| formula | symmetry | system | method | remark | result | measured |
|---|---|---|---|---|---|---|
| monoclinic YNbO4(001) surface | P2/c, #13 | 7.9 Å thick layer | DFT-PBE | - | computed smallest direct gap 3.634 eV | bulk YNbO4 (C2/c): band gap = 4.1 eV |
| TaSiC2 | R3m | - | DFT-PBE | without LO-TO splitting | highest-frequency Γ mode without LO–TO splitting 705 1/cm | - |
| MgZnF4 | P-421m | (100) surface, 4.7 Å film | HSE06@PBE | - | EA 3.77 eV | - |
| tetragonal SiSe2(110) surface | I-42d, #122 | 8.0 Å thick layer | PET-OMat-S (machine-learned potential) | - | E_surf 0.44 J m-2 | - |
| trigonal RuCo2(0001) surface | P-3m1, #164 | 18.7 Å thick layer | vdW-DF-C09 | - | electronic DOS in a window of about ±0.2 eV centered on the Fermi energy 1.569 states/eV per atom; near-E_F spin polarization -22.23 %; largest on-site spin moment 1.465 μB | - |
| monoclinic ordered Sr2Hf0.5Zr0.5O4 | P2/m, #10 | - | DFT-PBE | - | computed band gap E_g 3.50 eV | - |
| monoclinic ordered W0.5Mo0.5Se0.25Te1.75 | Pm, #6 | - | rev-vdW-DF2 | - | computed band gap E_g 0.71 eV | - |
| orthorhombic TaNb2CN2(001) surface | Immm, #71 | 9.5 Å thick layer | PET-MAD-S 1.6 (machine-learned potential) | - | E_surf 1.82 J m-2 | - |